Computed values

formula, case, method, remark, result
MeCp-covered Rh(100), 1.16 nm² of surface per periodic cell, optB88-vdW//rev-vdW-DF2, not checked against measurements, "E_f per adsorbate at 0.9 nm⁻² (average, referenced to CH4(g) and H2(g)) 3.67 eV; E_f per adsorbate at 1.7 nm⁻² (average, referenced to CH4(g) and H2(g)) 3.72 eV; E_f per adsorbate at 2.6 nm⁻² (average, referenced to CH4(g) and H2(g)) 3.95 eV; E_f per adsorbate at 3.4 nm⁻² (average, referenced to CH4(g) and H2(g)) 4.35 eV"
atomic O adlayer on Al-terminated NiAl(100), 1.0 nm² of surface per periodic cell, RPBE//rev-vdW-DF2, not checked against measurements, "E_form per adsorbate (mean, 1.0 nm⁻², O2(g) reference) -3.84 eV"